V$_4$PbC$_2$As [No. 187] by r2SCAN-L → mean density of states in a window of roughly ±0.2 eV centred on E$_F$ 0.738 states/eV per atom
K$_2$Zn$_3$Cd$_5$P$_2$As$_4$ [No. 42] by SevenNet-0 (machine-learned potential) → lowest zone-centre optic mode frequency (negative when imaginary) -69.49 1/cm